Within ωB97M-V//ωB97X-D3(BJ), the gas-phase dissociation InCl2(OPh)⁻ → InCl2 + OPh⁻ (remark: not checked against measurements) is found to have a dissociation energy at 0 K of 2.51 eV.
Within ωB97M-V//ωB97X-D3(BJ), the gas-phase dissociation ScHEt2⁻ (rearranged) → ScHEt + C2H5⁻ (remark: not checked against measurements) is found to have a dissociation energy at 0 K of 3.46 eV.
Ir(CO)2⁺ formation from gaseous IrH(CO)2⁺ by neutral loss of H was studied in ωB97M-V//ωB97X-D3(BJ) (remark: not checked against measurements; a ground state's spin is unsure), where its dissociation energy at 0 K equals 3.23 eV.
the gas-phase dissociation TaCl(NMe2)⁺ → TaCl + NMe2⁺ was studied in ωB97M-V//ωB97X-D3(BJ) (remark: not checked against measurements; a ground state's spin is unsure; the ion is taken intact, though it has a lower isomer), where its dissociation energy at 0 K equals 6.28 eV.
Within ωB97M-V//ωB97X-D3(BJ), NbOF3⁻(g) → NbF3(g) + O⁻(g) (remark: not checked against measurements; unsure, as CCSD(T) disagrees; a ground state's spin is unsure) is found to have a dissociation energy at 0 K of 7.29 eV.
the gas-phase dissociation SiH2(OiPr)⁺ → SiH(OiPr) + H⁺ was studied in ωB97M-V//ωB97X-D3(BJ) (remark: not checked against measurements), where its dissociation energy at 0 K equals 8.94 eV.
the gas-phase dissociation MoCl2(OMe)⁻ → MoCl(OMe)⁻ + Cl was studied in ωB97M-V//ωB97X-D3(BJ) (remark: not checked against measurements), where its dissociation energy at 0 K equals 4.54 eV.
the gas-phase dissociation iPrCpH⁺ → C7H9 (SMILES C[CH]C1=CC=CC1) + CH3⁺ (parent molecule: 1-isopropylcyclopentadiene) was studied in ωB97M-V//ωB97X-D3(BJ) (remark: not checked against measurements), where its dissociation energy at 0 K equals 4.87 eV.
Within ωB97M-V//ωB97X-D3(BJ), the dissociation of BH(OH2)⁺ into BH⁺ and H2O in the gas phase (remark: not checked against measurements) is found to have a dissociation energy at 0 K of 3.39 eV.
Within ωB97M-V//ωB97X-D3(BJ), the gas-phase dissociation ScCl3⁺ → ScCl2⁺ + Cl (remark: not checked against measurements) is found to have a dissociation energy at 0 K of 1.34 eV.
the gas-phase dissociation HfCl2(NMe2)⁺ → HfCl2⁺ + NMe2 was studied in ωB97M-V//ωB97X-D3(BJ) (remark: not checked against measurements), where its dissociation energy at 0 K equals 4.80 eV.
the gas-phase dissociation MoCp2Me⁻ → MoCpMe⁻ + Cp was studied in ωB97M-V//ωB97X-D3(BJ) (remark: not checked against measurements), where its dissociation energy at 0 K equals 4.33 eV.
the gas-phase dissociation PtF4⁺ → PtF3⁺ + F was studied in ωB97M-V//ωB97X-D3(BJ) (remark: not checked against measurements; a ground state's spin is unsure), where its dissociation energy at 0 K equals 1.84 eV.
Within ωB97M-V//ωB97X-D3(BJ), the gas-phase dissociation GaMe(OMe)⁻ → GaMe + OCH3⁻ (remark: not checked against measurements) is found to have a dissociation energy at 0 K of 2.20 eV.
Within ωB97M-V//ωB97X-D3(BJ), RhH(OAc)2⁻(g) → Rh(OAc)2(g) + H⁻(g) (remark: not checked against measurements) is found to have a dissociation energy at 0 K of 3.37 eV.
ReI2⁺ formation from gaseous ReI3⁺ by neutral loss of I was studied in ωB97M-V//ωB97X-D3(BJ) (remark: not checked against measurements), where its dissociation energy at 0 K equals 2.67 eV.